DFT results

We ran ωB97M-V/SMD//B3LYP-D4 on the fourth intermediate in the aqueous cleavage of the Si-N bond of Si(NH2)2F-NHSiH3 (a cluster model of silicon nitride) by HF2⁻ (4 further explicit waters, etchant at 1 mol/L, associative path; at this point: adduct) and found that its WBI(Si–N_leaving) is 0.43, its IAO-derived charge of the silicon center is 1.88 e and its net atomic charge of the leaving N from IAO population analysis is -0.95 e.